DFT results

Crystal; Symmetry; System; Functional; Work function Φ [eV]
InGa; No. 123; (210) surface plane; r2SCAN+rVV10; 4.13
LaIr2B2; No. 70; (011) surface plane; r2SCAN; 2.59
U2Mo; P6/mmm; (10-11) surface; r2SCAN+rVV10; 3.95
Fe3Cu2Au3; P4/mmm; (110) surface; r2SCAN; 4.73
TiNb2; No. 69; (010) surface plane; r2SCAN+rVV10; 4.52
SrIr2As2; No. 139; (105) surface plane; r2SCAN; 3.28
U8VMo2Tc; No. 47; (112) surface plane; LDA; 4.05
TiNiZn2; No. 216; (210) surface plane, without spin polarization; r2SCAN; 4.30